Crystal	Space group	Functional	Mixing energy relative to Hg2Zn3Se4Te and Hg2Zn3S4Te in the R3m structure [meV per atom]
ordered Hg0.4Zn0.6Se0.6S0.2Te0.2	Pm	DFT-r2SCAN	1.815